DFT results

We ran r2SCAN with HSE06 band edges on the palladium interstitial (Pd<sub>i</sub>) in c-In<sub>2</sub>O<sub>3</sub> (Δμ<sub>i</sub> = 0 for all elements, relative to the elemental phases) (remark: a lower state may be missing; not checked against measurements) and found that its formation energy (E<sub>F</sub> = E<sub>g</sub>/2) is 1.94 eV and its lowest-formation-energy charge state at midgap is 2 e. We ran ωB97X-D3(BJ) on gaseous SnMe3(tBu)⁺ (doublet, cation of: (tert-butyl)trimethyltin) and found that its zero-point energy is 6.247 eV. We ran r2SCAN+rVV10 on a free-standing α-Al<sub>2</sub>O<sub>3</sub>(01-12) slab (corundum, R-3c) with 8 cation layers (H<sub>2</sub>O adsorbed on both surfaces at 1 per 24 Å² each, indexed to lattice parameters 4.8, 4.8 and 13.0 Å) (remark: not checked against measurements) and found that its ⟨d<sub>bond</sub>⟩ in cation layer 1 from the surface (both faces averaged) is 1.876 Å, its ⟨d<sub>bond</sub>⟩ in cation layer 2 from the surface (both faces averaged) is 1.905 Å, its ⟨d<sub>bond</sub>⟩ in cation layer 3 from the surface (both faces averaged) is 1.896 Å and its ⟨d<sub>bond</sub>⟩ in cation layer 4 from the surface (both faces averaged) is 1.899 Å. When SrNi<sub>2</sub>Al<sub>9</sub> (#191) (at the r2SCAN equilibrium geometry) is calculated with DFT (PBEsol), the G/A (ballistic) across (0001) is 0.448 ×10¹⁵ S/m², the G/A (ballistic) across (10-10) is 0.376 ×10¹⁵ S/m², the G/A (ballistic) across (11-20) is 0.376 ×10¹⁵ S/m² and the G/A (ballistic) across (10-11) is 0.441 ×10¹⁵ S/m². When heavily tellurium-doped germanium (Fd-3m, 3.12% of sites substituted, 1.4×10²¹ cm⁻³) (periodically doped with neutral impurities, r2SCAN cell parameters from before doping, excluding SOC, CB edge read at the L point) is calculated with LAK on r2SCAN geometries (remark: the same calculation in HSE06 missed its lab check; the sampled k-points may miss some valleys), the optical bandgap increase of the undoped host with as many excess electrons in a homogeneous neutralizing background is 0.605 eV, the m*<sub>opt</sub> (undoped host + jellium, same electron concentration) is 0.258 m₀ and the unscreened ħω_p (undoped host, same electron count, jellium background) is 3.82 eV. We ran r2SCAN + Boltzmann transport with a constant mean free path on BaAu<sub>2</sub>In<sub>2</sub> (#62) (structure optimized with r2SCAN, axes chosen so that c > a > b) (remark: not checked against measurements) and found that its transverse orbital magnetoresistance Δρ/ρ at Bλ = 100 T nm (averaged over three axes) is 5.2 %, its transverse orbital magnetoresistance Δρ/ρ at Bλ = 1000 T nm (averaged over three axes) is 97 %, its orbital Δρ/ρ (B ∥ I, three-axis average, Bℓ = 100 T nm) is 2.6 % and its orbital Δρ/ρ (B ∥ I, three-axis average, Bℓ = 1000 T nm) is 34 %. When vacancy-compensated Gd-doped HfO<sub>2</sub> (monoclinic, P21/c) with 12.5% Gd on cation sites and 3.12% vacancies on O sites (ε<sub>xx</sub> = ε<sub>yy</sub> = +2% referred to the polar phase's (111) plane, this phase's own lowest-energy orientation, one SQS realization, Hf<sub>28</sub>Gd<sub>4</sub>O<sub>62</sub>) is calculated with DFT (PBEsol) (remark: not checked against measurements), the minimum pseudocubic lattice parameter is 5.003 Å, the length of the middle pseudocubic axis is 5.143 Å and the length of the longest pseudocubic cell edge is 5.326 Å. When rhenium incorporated on the scandium sublattice (Re<sub>Sc</sub>) in ScAl<sub>7</sub>N<sub>8</sub> (#8) (ordered alloy) is calculated with DD-RSH-CAM (remark: spin-orbit coupling matters here, and is left out; less sure for a partly filled d or f shell), the trap level E<sub>t</sub> − E<sub>v</sub> (0/-) is 4.76 eV and the trap depth E<sub>c</sub> − E<sub>t</sub> (0/-) is 1.26 eV. When the 96 O atoms in amorphous InGaZnO<sub>4</sub> generated with a cooling rate of 270 K/ps (defect-free, melt-quenched sample 8) is calculated with r2SCAN meta-GGA (remark: not checked against measurements; a learned potential made the glass), the mean O 1s core-level binding-energy shift for the 4 sites with 1 In, 1 Ga and 2 Zn nearest neighbors (initial state, relative to the mean of all O sites) is 0.35 eV and the mean initial-state ΔE<sub>B</sub>(O 1s) for the 3 sites with 1 In + 3 Zn coordination (zero at the mean of all O sites) is 0.02 eV. When the reaction MoO2Cl2 → MoO2Cl2* (between the inhibitors) at a full inhibitor layer of butylamine (bound by BuNH2 → C4H10N* + ½ H2; 5.9 per nm²), less one molecule per cell, on bare Mo(110) (1.54 nm² cell) is calculated with rev-vdW-DF2//r2SCAN+rVV10 (remark: not checked against measurements; the inhibitors move aside, over an unknown barrier), the energy change of reaction from isolated reactants to adsorbed products is -3.48 eV. When a surface O atom (bonded to Si, and to Mo of the adsorbate; 0.2 Å below the adsorbate-free surface's top heavy atom) beside the adsorbed product of the step O-MoCl4* + H2O → O-MoCl3(OH)* + HCl (earlier: MoCl5 binds at O-H and loses Cl as HCl) on α-cristobalite SiO<sub>2</sub> (101) with silanol number α<sub>OH</sub> = 4.9 nm⁻² (single silanols) (at a coverage of 0.61/nm²) is calculated with r2SCAN on r2SCAN+rVV10 geometries (remark: the product may have lower forms), the ground-state QTAIM charge of O is -1.25 e and the Bader charge on core-ionised O, counting the hole's positive charge is -0.79 e. We ran scalar-relativistic CCSD(T) on an isolated neutral Sc–Sb atom pair (collision treated classically, repulsive wall only, lowest state found, as a function of relative translational energy) (remark: not checked against measurements) and found that its transport cross section at 100 eV is 4.79 Å², its transport cross section at 300 eV is 2.85 Å², its transport cross section at 1000 eV is 1.45 Å² and its transport cross section at 3000 eV is 0.731 Å². We ran vdW-DF2 on TiCl<sub>4</sub> on Ru(0001) bearing a (2×2) quarter layer of O at hcp sites (non-dissociative adsorption, θ = 0.99 nm⁻²) (remark: partly dissociated, with a bond stretched by over 18%; at best metastable, as a reacted form is lower in r2SCAN+rVV10; a bond of the surface opens) and found that its minimum Ti-O distance between adsorbate Ti and surface O is 1.74 Å. We ran DFT (PBEsol) on interstitial H in a stack of amorphous SiO2 between TaN(001) electrodes with 4.0 more O per nm² (1.6 Å from the electrode's outer plane at interface 1, 8.0×10¹³ per cm²) (remark: one site in one model; only its sign was checked against measurements) and found that its ΔΦ<sub>B</sub>,n (> 0 when the effective work function increases) is 0.22 eV. We ran r2SCAN meta-GGA on the bcc W(110) / Al-terminated θ-CuAl2(110) junction (listed from the bottom up, matched at 11:4 surface cells, strained by up to 2.3%, each crystal's close-packed rows turned from the last one's by 13°) (remark: an idealized interface; a lower structure may exist) and found that its electrons lost per unit area by the lower W (Bader analysis, negative if gained) is -5.5 e/nm² and its areal net Bader charge of the upper CuAl<sub>2</sub> is 5.5 e/nm². When the gas-phase dissociative ionization e⁻ + B(SiH3) → B⁺ + SiH3 + 2 e⁻ is calculated with ωB97M-V//ωB97X-D3(BJ) (remark: not checked against measurements; a structure keeps a stray imaginary mode), the thermochemical threshold at 0 K is 10.83 eV. When the deprotonation of [TaF<sub>4</sub>(OH)(H<sub>2</sub>O)] to [TaF<sub>4</sub>(OH)<sub>2</sub>]⁻ and H⁺ in aqueous solution is calculated with r2SCAN-D4/SMD//B3LYP-D4 with 12 explicit outer waters (remark: the same calculation in ωB97M-V/SMD missed its lab check; the method's mean absolute error on like measurements is 2.6 log units), the acid dissociation exponent at 25 °C is 1.0. We ran transition-state theory on HSE06-D3(BJ)//r2SCAN+rVV10 with a ωB97M-V cluster correction on the etch step (*N)2(*NH)SiF + HF(g) + H2O(g) → (*N)2SiF2···*NH2 + H2O(g) (HF adding across the Si-N back bond (to *NH), with H2O as the proton's relay) on β-Si<sub>3</sub>N<sub>4</sub>(0001) at surface densities of 6.0 F nm⁻² and 6.0 NH nm⁻² (1.50 nm² slab model) (remark: r2SCAN+rVV10 missed its lab check on barriers) and found that its log10 of the rate constant in s⁻¹ for reaction from the adsorbed state at 25 °C is -14.1, its log10 of the rate constant in s⁻¹ for reaction from the adsorbed state at 250 °C is -3.9 and its log10 of the rate constant in s⁻¹ for reaction from the adsorbed state at 600 °C is 1.4. When the fragmentation of gaseous PH(OH)⁺ to P(OH)⁺ and a neutral H atom is calculated with ωB97M-V//ωB97X-D3(BJ) (remark: not checked against measurements), the reaction energy for dissociation at 0 K is 3.23 eV. When the tungsten interstitial (W<sub>i</sub>) in NiSi (#62) is calculated with RPBE on r2SCAN geometries (remark: not checked against measurements; it pushes an atom of Ni off its site), the solution energy of W relative to bulk W is 2.36 eV. We ran RPBE on S substituting for Si at the Σ9 (221)[1-10] symmetric tilt grain boundary in fluorite CoSi2 (Γ = 1/1.27 atoms/nm²) (remark: not checked against measurements) and found that its Rice-Wang change in work of separation per solute atom, solute at its most stable site on either fracture surface (negative if embrittling) is -1.16 eV. When a Zn atom (bonded to 4 O; 2.55 Å from the defect) at interstitial H (charge -1; as H on metal; nearest metals Zn at 1.7 Å, In at 1.9 Å, Zn at 2.5 Å, Zn at 3.2 Å and In at 3.3 Å) in a-In-Zn-O (cation ratio In:Zn = 1:1) is calculated with r2SCAN meta-GGA (remark: not checked against measurements; a learned potential made the glass; usually not the lowest form at this charge; without the cell's charged background, about 0.2 eV higher per unit of positive charge; with the core hole its sign may differ), the Zn 1s binding energy shift without final-state effects, relative to the Zn average in the defect-free film is -0.16 eV and the initial-state chemical shift of the Zn 1s XPS binding energy from the same atom's defect-free value is 0.00 eV. When zirconium incorporated on the gallium sublattice (Zr<sub>Ga</sub>) in GaP is calculated with HSE06 hybrid DFT (remark: less sure for a partly filled d or f shell; this method missed its lab check), the trap level E<sub>t</sub> − E<sub>v</sub> (+/0) is 1.30 eV, the trap depth E<sub>c</sub> − E<sub>t</sub> (+/0) is 0.96 eV, the trap level E<sub>t</sub> − E<sub>v</sub> (0/-) is 1.99 eV and the trap depth E<sub>c</sub> − E<sub>t</sub> (0/-) is 0.27 eV. We ran HSE06 on r2SCAN geometries on a Ga atom (neighbours O at 1.87, 1.88 and 1.89 Å; nearest metal Zn at 2.69 Å; 1.77 Å from the defect) with the most spin in its sphere at an O vacancy (charge +1; the missing O was bonded to 2 Ga and 2 Zn; nearest metals Zn at 1.4 Å, Ga at 1.8 Å, Zn at 2.3 Å, Ga at 2.3 Å and Ga at 3.4 Å) in a-InGaZnO (In:Ga:Zn = 1:3:2) (remark: a learned potential made the glass; this form is never the stable one in HSE06) and found that its s-channel spin population in the atom's projector augmented-wave sphere is 0.123 electrons, its spin-up minus spin-down p occupancy of the atom's PAW sphere is 0.117 electrons and its net spin of d character in the atom's projector augmented-wave sphere is 0.009 electrons. When Al is calculated with HSE06 hybrid DFT (remark: not checked against measurements), the total Fermi surface area, summed over both spins is 58.8 Å⁻², the Fermi velocity averaged over the Fermi surface is 17.9 ×10⁵ m/s and the DOS at E<sub>F</sub> is 0.350 states/(eV atom). We ran PBEsol (partly with r2SCAN force constants) + T-matrix and Boltzmann transport on magnesium incorporated on the beryllium sublattice (Mg<sub>Be</sub>) in wurtzite BeO (neutral charge state, isotropic average) (remark: the same calculation in r2SCAN missed its lab check) and found that its critical defect concentration for a 10% drop in κ<sub>L</sub> at room temperature is 1e+19 cm⁻³ and its critical defect concentration for a 50% drop in κ<sub>L</sub> at room temperature is 1.4e+20 cm⁻³. When molybdenum incorporated on the aluminum sublattice (Mo<sub>Al</sub>) in CuAu-I GaAlAs<sub>2</sub> (ordered alloy) is calculated with DD-RSH-CAM, the maximum stable charge state, q<sub>max</sub> is 1 e and the lowest thermodynamically stable charge state is -1 e. When silicon vacancy hopping in MoSi<sub>2</sub> (#139) (host-atom diffusion) is calculated with r2SCAN meta-GGA (remark: not checked against measurements; activation energies built on it missed their lab check), the activation energy for migration within the (001) plane is 0.56 eV and the upper bound on the barrier to 3D long-range migration, E<sub>m</sub> is 1.32 eV. We ran r2SCAN+rVV10 on Al,Si-codoped m-Hf<sub>0.5</sub>Zr<sub>0.5</sub>O<sub>2</sub> (P21/c), 12.5% Al and 6.25% Si per cation site, compensating V_O on 3.12% of O sites (no applied stress, one SQS realization with cell contents Hf<sub>13</sub>Zr<sub>13</sub>Al<sub>4</sub>Si<sub>2</sub>O<sub>62</sub>) and found that its average effective coordination number of Si is 4.0, its mean bond distance of Si to its bonded neighbours is 1.648 Å, its average effective coordination number of O is 2.8 and its mean bond distance of O to its bonded neighbours is 2.019 Å. We ran HSE06 + Boltzmann transport with a constant mean free path on BaPdSn<sub>3</sub> (#107) (at the r2SCAN equilibrium geometry) (remark: the same calculation in r2SCAN missed its lab check; a component's sign depends on the scattering that is assumed) and found that its weak-field ordinary Hall coefficient at 295 K with the magnetic field along the a axis is -1.20 ×10⁻¹⁰ m³/C, its ordinary weak-field Hall coefficient at 295 K with the field along the c axis (negative for electron-like carriers) is 6.03 ×10⁻¹⁰ m³/C and its ordinary Hall coefficient R<sub>0</sub> in the weak-field limit at 295 K, averaged over directions (negative for electron-like carriers) is 1.21 ×10⁻¹⁰ m³/C. When the reaction C5H7O2* + H2 → Hacac + H* at a full inhibitor layer of acetylacetone (enol) (bound by Hacac + OH* → C5H7O2* + H2O; 2.0 per nm²) on amorphous TiO<sub>2</sub> surface bearing 4.1 OH groups per nm² (slab cell with a surface area of 1.46 nm²) is calculated with r2SCAN+rVV10 (remark: one patch of a glass that a learned potential made), the zero-point energy difference between the transition state and the separated reactants is 0.11 eV. When interstitial Si at the 90° Shockley partial in Si (Fd-3m) (Burgers vector 1/6⟨112⟩, line along ⟨110⟩, glide plane (111), core structure: glide set, with the double-period reconstruction, one defect per 15.4 Å of line) is calculated with r2SCAN meta-GGA (remark: not checked against measurements), the (+1/0) transition level above the bulk valence band maximum for the defect at the dislocation core is 0.31 eV, the (0/-1) transition level above the bulk valence band maximum for the defect at the dislocation core is 0.51 eV, the bulk defect level (+2/+1) above E<sub>v</sub> is 0.42 eV and the bulk defect level (+1/0) above E<sub>v</sub> is 0.47 eV.